Calculated properties

At the r2SCAN level, In3GaNP2As (space group Pm) shows a mean nearest-neighbor distance d_NN(In) of 2.333 Å and a mean nearest-neighbor distance d_NN(Ga) of 1.960 Å.